{"formula": "GeSi3O8", "sg": "C2/m, #12", "case": "-2.4% equibiaxial strain in (001), other strain components zero", "xc": "DFT-PBEsol", "remark": "without LO-TO splitting", "highest-frequency Γ mode without LO–TO splitting [cm-1]": 954}